formula & symmetry & system & functional & remark & (V$_{alloy}$ − V$_{host}$) per Bi atom [Å3] \\
\hline
Al1 N1 & P6$_3$mc & ordered Bi-for-N substitution (1 per 8 N sites), wurtzite-type, modeled with an uncharged Al$_8$N$_7$Bi cell in space group P3m1 & r²SCAN & good to about 1 Å³ & 29.2 \\